Simulation summary

| compound | space group | case | theory | remark | result |
|---|---|---|---|---|---|
| Al$_{6}$MnSi$_{2}$ | P-62m | (10-10)-oriented surface, film thickness 5.9 Å | HSE | doubtful | electron spin polarization in an energy window around E$_{F}$ 14.17 % |
| NiBiF$_{6}$ | R-3 | Zn replacing Ni (ZnNi), 1 out of 4 | r²SCAN | doubtful | electron spin polarization in an energy window around E$_{F}$ 23.57 % |
| Ni5GeS2 | I4/mmm | Br substituting for S, 1 in 8 | r²SCAN+rVV10 | - | electron spin polarization in an energy window around E$_{F}$ -1.92 %; largest atomic spin magnetic moment 0.408 Bohr magnetons |
| Zn$_{2}$Fe | Cmcm | (0 0 1)-oriented surface, film thickness 6.3 Å | HISS | doubtful | electron spin polarization in an energy window around E$_{F}$ -8.59 % |
| Ni$_{2}$PdFe$_{2}$Mn | - | (110)-cut slab, thickness t ≈ 7 Å (ordered-cell indices), V substitution at the outermost Mn sites | r²SCAN | doubtful | electron spin polarization in an energy window around E$_{F}$ -28.89 % |
| CoAgCu4 | P4mm | (110) surface, 3.7 Å film | GGA-PBEsol | doubtful | electron spin polarization in an energy window around E$_{F}$ -49.96 % |
| NiPtCoFe | I-4m2 | (1 0 0)-oriented surface, film thickness 3.7 Å | MS-B86bl | doubtful | electron spin polarization in an energy window around E$_{F}$ -70.02 % |
| Co$_{3}$Si | P6$_{3}$/mmc | Mg replacing Si (MgSi), 1 out of 6 | GGA-PBEsol | - | electron spin polarization in an energy window around E$_{F}$ -47.21 %; net spin magnetisation per cell 18.35 Bohr magnetons; largest atomic spin magnetic moment 1.120 Bohr magnetons |
| SnVO$_{2}$ | R-3m | (11-20)-oriented surface, film thickness 7.6 Å | r²SCAN | doubtful | electron spin polarization in an energy window around E$_{F}$ 71.37 % |
| YMnAu4 | - | (110) film, about 8 Å thick, with Ag for the outermost Au | AM05 | doubtful | electron spin polarization in an energy window around E$_{F}$ -18.07 % |
| MgFe4Sn6 | I-42m | (100) surface, 9.8 Å film | HSE | doubtful | electron spin polarization in an energy window around E$_{F}$ 5.51 % |
| GaPd$_{2}$Mn | I4/mmm | (1 0 0)-oriented surface, film thickness 7.9 Å | r²SCAN | doubtful | electron spin polarization in an energy window around E$_{F}$ -14.59 % |
| U$_{2}$PN$_{2}$ | P-3m1 | (10-11)-oriented surface, film thickness 8.7 Å | optPBE-vdW | - | electron spin polarization in an energy window around E$_{F}$ 64.95 %; largest atomic spin magnetic moment 1.720 Bohr magnetons |
| L12 Pd$_{3}$Ti | - | vanadium replacing Ti, 1 out of 8 | HSE12s | - | electron spin polarization in an energy window around E$_{F}$ 3.51 %; largest atomic spin magnetic moment 2.073 Bohr magnetons |
| rhombohedral perovskite NiLaO$_{3}$ | - | Fe replacing Ni (FeNi), 1 out of 8 | r²SCAN | - | electron spin polarization in an energy window around E$_{F}$ 91.50 %; net spin magnetisation per cell 12 Bohr magnetons; largest atomic spin magnetic moment 3.358 Bohr magnetons |
| NiPt$_{3}$ | Pmmm | (1 1 0)-oriented surface, film thickness 4.4 Å | EV93 | doubtful | electron spin polarization in an energy window around E$_{F}$ -44.65 % |
| VTi$_{3}$HfN$_{5}$ | R3m | Mn replacing vanadium (Mn$_{V}$), 1 out of 4 | r²SCAN+rVV10 | - | electron spin polarization in an energy window around E$_{F}$ 16.21 %; largest atomic spin magnetic moment 3.925 Bohr magnetons |
| FeTlS$_{2}$ | C2/m | neutral Fe vacancy defect (VFe), 32-atom host supercell | r²SCAN+rVV10 | - | electron spin polarization in an energy window around E$_{F}$ 87.27 %; net spin magnetisation per cell 20 Bohr magnetons; largest atomic spin magnetic moment 2.927 Bohr magnetons |
| IrV$_{2}$Ti | F-43m | neutral Ir vacancy defect (Va$_{Ir}$), 32-atom host supercell | r²SCAN | doubtful | electron spin polarization in an energy window around E$_{F}$ -47.74 %; largest atomic spin magnetic moment 2.076 Bohr magnetons |
| MgCoCuO3 | Pmn21 | - | GGA-PBEsol | doubtful | electron spin polarization in an energy window around E$_{F}$ -48.03 % |
| PbHgEu | P6$_{3}$mc | - | HSE | - | electron spin polarization in an energy window around E$_{F}$ 35.25 %; largest atomic spin magnetic moment 6.991 Bohr magnetons |
| WFe2Al | P4/mmm | In substituting for Al, 1 in 8 | r²SCAN | doubtful | electron spin polarization in an energy window around E$_{F}$ -0.27 %; net spin magnetisation per cell 0.818 Bohr magnetons; largest atomic spin magnetic moment 2.254 Bohr magnetons |
| Ag2MnAlS4 | I-4 | - | r²SCAN+rVV10 | - | electron spin polarization in an energy window around E$_{F}$ 91.68 %; largest atomic spin magnetic moment 4.011 Bohr magnetons |
| DyCuAs2 | P4/nmm | (100) surface, 3.9 Å film | GGA-PBEsol | - | electron spin polarization in an energy window around E$_{F}$ -79.72 %; largest atomic spin magnetic moment 4.537 Bohr magnetons |